* Mg<sub>3</sub>Zn<sub>8</sub>Sn (#156), neutral magnesium-on-zinc antisite defect (site 2 of 4), supercell of 36 atoms: DFT (r2SCAN) mean outward shift of the defect site's first shell of neighbours 0.046 Å, largest shift of a host atom 0.105 Å
* Mo<sub>2</sub>Ru<sub>2</sub>CN (#6), neutral nitrogen-on-ruthenium antisite defect (next to 2 C and 1 N), supercell of 36 atoms: DFT (r2SCAN) mean outward shift of the defect site's first shell of neighbours 0.026 Å, largest shift of a host atom 0.119 Å
* Ag<sub>11</sub>CuSn<sub>3</sub>Sb (#25), neutral antimony-on-tin antisite defect (next to 11 Ag and 1 Cu), supercell of 32 atoms: DFT (r2SCAN) mean outward shift of the defect site's first shell of neighbours 0.022 Å, largest shift of a host atom 0.043 Å
* IrAsTe (#14), neutral arsenic-on-tellurium antisite defect, supercell of 24 atoms: DFT (r2SCAN) mean outward shift of the defect site's first shell of neighbours -0.082 Å, largest shift of a host atom 0.159 Å
* Zr<sub>2</sub>Ti<sub>3</sub>CrN<sub>6</sub> (#38), neutral vacant nitrogen site (site 3 of 6), supercell of 24 atoms: DFT (PBEsol) mean outward shift of the defect site's first shell of neighbours 0.035 Å, largest shift of a host atom 0.073 Å
* ordered GeSe<sub>0.25</sub>Te<sub>0.75</sub> (#8), neutral selenium-on-tellurium antisite defect (site 1 of 2), supercell of 24 atoms: DFT (r2SCAN) mean outward shift of the defect site's first shell of neighbours -0.063 Å, largest shift of a host atom 0.109 Å
* ScAlN2 (P4mm), neutral Al vacancy (site 2 of 3), 48-atom cell: DFT (r2SCAN) mean outward shift of the defect site's first shell of neighbours 0.143 Å, largest shift of a host atom 0.223 Å
* SnGe<sub>13</sub> (#8), neutral vacant germanium site (site 5 of 13), supercell of 42 atoms: DFT (PBEsol) mean outward shift of the defect site's first shell of neighbours -0.413 Å, largest shift of a host atom 0.555 Å
* Ir<sub>5</sub>Co<sub>3</sub> (#65), neutral cobalt-on-iridium antisite defect (site 1 of 3), supercell of 32 atoms: DFT (r2SCAN) mean outward shift of the defect site's first shell of neighbours -0.024 Å, largest shift of a host atom 0.031 Å
* CrPd<sub>9</sub>Cu<sub>2</sub> (#123), neutral vacant palladium site (site 3 of 4), supercell of 48 atoms: DFT (PBEsol) (remark: not the ground state) mean outward shift of the defect site's first shell of neighbours -0.045 Å, largest shift of a host atom 0.077 Å
* Hf<sub>2</sub>NbSe<sub>2</sub>Te<sub>4</sub> (#156), neutral vacant tellurium site (site 4 of 4), supercell of 36 atoms: r2SCAN+D3(BJ) mean outward shift of the defect site's first shell of neighbours -0.047 Å, largest shift of a host atom 0.080 Å
* AgAl<sub>7</sub> (#123), neutral vacant aluminum site (site 1 of 4), supercell of 32 atoms: DFT (r2SCAN) mean outward shift of the defect site's first shell of neighbours -0.038 Å, largest shift of a host atom 0.048 Å
* Ti<sub>2</sub>Ni<sub>2</sub>Ga (#127), neutral vacant nickel site, supercell of 30 atoms: DFT (r2SCAN) mean outward shift of the defect site's first shell of neighbours -0.086 Å, largest shift of a host atom 0.257 Å
* YCu<sub>11</sub>Zn (#2), neutral vacant copper site (next to 8 Cu and 2 Zn), supercell of 26 atoms: DFT (r2SCAN) mean outward shift of the defect site's first shell of neighbours -0.045 Å, largest shift of a host atom 0.154 Å
* Zr<sub>2</sub>Ti<sub>3</sub>NbN<sub>6</sub> (#156), neutral niobium-on-zirconium antisite defect (site 2 of 2), supercell of 48 atoms: DFT (r2SCAN) mean outward shift of the defect site's first shell of neighbours -0.006 Å
* HfTe2 (P-3m1), neutral Hf vacancy, under -2.4% of biaxial strain in the (0001) plane, 27-atom cell: rev-vdW-DF2 mean outward shift of the defect site's first shell of neighbours -0.026 Å, largest shift of a host atom 0.045 Å
* YIr<sub>4</sub>Ge<sub>6</sub> (#121), neutral vacant germanium site (site 1 of 2), supercell of 33 atoms: DFT (r2SCAN) mean outward shift of the defect site's first shell of neighbours 0.120 Å, largest shift of a host atom 0.344 Å
* Hf4NbZn5 (P4/mmm), neutral Nb-on-Zn antisite (site 2 of 3), 40-atom cell: DFT (r2SCAN) mean outward shift of the defect site's first shell of neighbours 0.015 Å, largest shift of a host atom 0.081 Å
* La<sub>2</sub>Pd<sub>3</sub>AlSi<sub>4</sub> (#115), neutral lanthanum-on-palladium antisite defect (5-fold site), supercell of 30 atoms: DFT (r2SCAN) mean outward shift of the defect site's first shell of neighbours 0.432 Å, largest shift of a host atom 0.550 Å
* Zr<sub>3</sub>CoPtNiAl<sub>3</sub> (#143), neutral zirconium-on-aluminum antisite defect, supercell of 27 atoms: DFT (r2SCAN) mean outward shift of the defect site's first shell of neighbours 0.069 Å, largest shift of a host atom 0.232 Å
* AgCu2I4 (I-4), neutral Cu vacancy (site 2 of 2), 35-atom cell: DFT (r2SCAN) mean outward shift of the defect site's first shell of neighbours -0.020 Å, largest shift of a host atom 0.096 Å
* TiNbCo<sub>4</sub> (#12), neutral vacant niobium site, supercell of 36 atoms: DFT (PBEsol) mean outward shift of the defect site's first shell of neighbours -0.048 Å, largest shift of a host atom 0.387 Å
* Ca<sub>2</sub>Pt<sub>3</sub>NiSi<sub>4</sub> (#115), neutral vacant platinum site (4-fold site), supercell of 30 atoms: DFT (r2SCAN) mean outward shift of the defect site's first shell of neighbours -0.114 Å, largest shift of a host atom 0.159 Å
* ordered In<sub>0.8</sub>Ga<sub>0.2</sub>P<sub>0.4</sub>Sb<sub>0.6</sub> (#1), neutral vacant phosphorus site (next to 4 In), supercell of 30 atoms: DFT (r2SCAN) mean outward shift of the defect site's first shell of neighbours -0.194 Å, largest shift of a host atom 1.045 Å
* ordered Mg<sub>0.125</sub>Cd<sub>0.125</sub>Zn<sub>0.75</sub>S (#111), neutral vacant zinc site (site 3 of 3), supercell of 32 atoms: DFT (r2SCAN) mean outward shift of the defect site's first shell of neighbours -0.010 Å, largest shift of a host atom 0.054 Å
* NbW<sub>2</sub>S<sub>4</sub>Te<sub>2</sub> (#1), neutral tungsten-on-tellurium antisite defect (site 1 of 2), supercell of 36 atoms: r2SCAN+rVV10 mean outward shift of the defect site's first shell of neighbours -0.028 Å, largest shift of a host atom 0.194 Å
* Sr<sub>2</sub>ScIr<sub>4</sub>Ge<sub>3</sub> (#115), neutral scandium-on-iridium antisite defect (site 1 of 3), supercell of 30 atoms: DFT (r2SCAN) mean outward shift of the defect site's first shell of neighbours 0.172 Å, largest shift of a host atom 0.176 Å
* TmFe4Cu3O12 (Im-3), neutral Fe vacancy, 40-atom cell: DFT (PBEsol) mean outward shift of the defect site's first shell of neighbours 0.106 Å, largest shift of a host atom 0.200 Å
* MgLa<sub>2</sub>YO (#123), neutral vacant lanthanum site, supercell of 30 atoms: DFT (r2SCAN) mean outward shift of the defect site's first shell of neighbours 0.088 Å, largest shift of a host atom 0.194 Å
* PtAg<sub>15</sub> (#187), neutral vacant silver site (site 1 of 5), supercell of 32 atoms: DFT (r2SCAN) mean outward shift of the defect site's first shell of neighbours -0.017 Å, largest shift of a host atom 0.037 Å
* CaLaSe<sub>2</sub> (#141), neutral lanthanum-on-calcium antisite defect, supercell of 32 atoms: DFT (r2SCAN) mean outward shift of the defect site's first shell of neighbours 0.067 Å, largest shift of a host atom 0.073 Å
* InSb<sub>2</sub>O<sub>4</sub>Br (#123), neutral antimony-on-indium antisite defect, supercell of 32 atoms: DFT (r2SCAN) mean outward shift of the defect site's first shell of neighbours 0.086 Å, largest shift of a host atom 0.086 Å